{"formula": "Pt2LuYSb2", "sg": "P-4m2", "xc": "HSE03", "remark": "doubtful: it includes the strain energy of another functional's geometry", "alloy formation enthalpy from the F-43m parent compounds YPtSb and LuPtSb [meV per atom]": 0.705}